Calculated properties

PET-OMat-S (machine-learned potential) predicts that trigonal Ba3P2O2Se6 [P-3m1] (under biaxial strain of +0.75% in the (0001) plane) has an elastic strain energy of 0.416 meV/atom and a mean in-plane normal stress in the tension-positive convention of 0.300 GPa.

rVV10 gives monoclinic HfSnPt2Se8 [P2/m] (+2.4% strain along the [100] axis, no transverse cell relaxation) an elastic strain energy of 4.449 meV/atom and a stress along the uniaxial loading direction (positive for tension) of 2.387 GPa.

r2SCAN+rVV10 gives PtSBr2 [P21/m] (-2% biaxial strain in the (100) plane) an elastic strain energy of 4.241 meV/atom and a mean in-plane normal stress in the tension-positive convention of -1.396 GPa.

PBEsol predicts that cubic Ba2AlNbO6 [Fm-3m] (-1.2% strain applied along the [111] axis) has an elastic strain energy of 1.766 meV/atom and a stress along the uniaxial loading direction (positive for tension) of -3.792 GPa.

PET-OMat-S (machine-learned potential) predicts that trigonal Sc3In2GaN6 [P3m1] (+1.12% [1-100]/[0001] shear strain) has an elastic strain energy of 0.315 meV/atom and a shear component of the stress tensor of 0.597 GPa.

GFN1-xTB (tight binding) gives cubic AlB3N4 [P-43m] (+1.5% strain applied along the [111] axis) an elastic strain energy of 2.539 meV/atom and a stress along the uniaxial loading direction (positive for tension) of 7.421 GPa.

PET-MAD-S 1.6 (machine-learned potential) gives tetragonal Sr2OPo [P4/nmm] (+1.5% [001]/[110] shear strain) an elastic strain energy of 0.177 meV/atom and a shear component of the stress tensor of 0.179 GPa.

PET-OMat-S+D3(BJ) (machine-learned potential) predicts that gray Se (under biaxial strain of +3% in the (0001) plane) has an elastic strain energy of 4.209 meV/atom and a mean in-plane normal stress in the tension-positive convention of 0.853 GPa.

LDA gives Cd5SSeTe3 [R3m] (+1.6% uniaxial strain along [0001]) an elastic strain energy of 1.412 meV/atom and a stress along the uniaxial loading direction (positive for tension) of 0.940 GPa.

rVV10 gives rhombohedral SnBi2Se2Te2 [R3m] (under biaxial strain of -1.6% in the (0001) plane) an elastic strain energy of 3.464 meV/atom and a mean in-plane normal stress in the tension-positive convention of -1.077 GPa.

r2SCAN predicts that wurtzite CdSe (+1.5% strain along the [11-20] axis, no transverse cell relaxation) has an elastic strain energy of 1.459 meV/atom and a stress along the uniaxial loading direction (positive for tension) of 1.067 GPa.

MACE-MPA-0+D3(BJ) (machine-learned potential) predicts that trigonal ordered Sn0.5Ge0.5 [P3m1] (under biaxial strain of -0.75% in the (11-20) plane) has an elastic strain energy of 1.011 meV/atom and a mean in-plane normal stress in the tension-positive convention of -0.782 GPa.

PBEsol predicts that L10 NiFe [P4/mmm] (+3% uniaxial strain along [100]) (remark: doubtful) has an elastic strain energy of 8.552 meV/atom.

r2SCAN+D3(BJ) gives rhombohedral ordered In0.5Ga0.5S [R3m] (+1% strain applied along the [0001] axis) an elastic strain energy of 0.225 meV/atom and a stress along the uniaxial loading direction (positive for tension) of 0.295 GPa.

PET-MAD-S 1.6+D3(BJ) (machine-learned potential) predicts that Hf2SnSe6 [P-3m1] (+1.5% biaxial strain in the (0001) plane, other dimensions held) has an elastic strain energy of 4.864 meV/atom and a mean in-plane normal stress in the tension-positive convention of 1.950 GPa.

PET-OMat-S+D3(BJ) (machine-learned potential) predicts that orthorhombic Cs2AuCl [Cmcm] (under biaxial strain of +1.2% in the (001) plane) has an elastic strain energy of 0.784 meV/atom and a mean in-plane normal stress in the tension-positive convention of 0.251 GPa.

PBEsol gives orthorhombic ordered Cd0.4Zn0.6S0.4Se0.6 [Imm2] (-2.25% strain along the [010] axis, no transverse cell relaxation) an elastic strain energy of 3.832 meV/atom and a stress along the uniaxial loading direction (positive for tension) of -2.388 GPa.

MACE-MPA-0 (machine-learned potential) gives monoclinic ordered MgSiP0.5Sb0.5As [C2] (+3% biaxial strain in (001), no Poisson relaxation) an elastic strain energy of 19.45 meV/atom and a mean in-plane normal stress in the tension-positive convention of 3.957 GPa.

r2SCAN predicts that monoclinic La4S2TeSeH4 [C2/m] (under biaxial strain of -1.5% in the (010) plane) has an elastic strain energy of 4.423 meV/atom and a mean in-plane normal stress in the tension-positive convention of -2.446 GPa.

PET-OMat-S (machine-learned potential) gives HfZrSi2O8 [I-4] (+1.2% biaxial strain in the (001) plane) an elastic strain energy of 4.238 meV/atom and a mean in-plane normal stress in the tension-positive convention of 5.556 GPa.

PET-OMat-S (machine-learned potential) predicts that B2 RhAl [Pm-3m] (+2% uniaxial strain along [110], other dimensions held) has an elastic strain energy of 5.136 meV/atom and a stress along the uniaxial loading direction (positive for tension) of 5.979 GPa.

rVV10 predicts that GeBi2SeTe3 [R3m] (+3.6% biaxial strain in the (11-20) plane) has an elastic strain energy of 15.42 meV/atom and a mean in-plane normal stress in the tension-positive convention of 1.925 GPa.

r2SCAN gives hexagonal KInO2 [P63/mmc] (under biaxial strain of +1% in the (11-20) plane) an elastic strain energy of 1.716 meV/atom and a mean in-plane normal stress in the tension-positive convention of 1.875 GPa.

r2SCAN+D3(BJ) gives trigonal Hf2PtS6 [P-3m1] (+1% strain applied along the [11-20] axis) an elastic strain energy of 1.005 meV/atom and a stress along the uniaxial loading direction (positive for tension) of 1.522 GPa.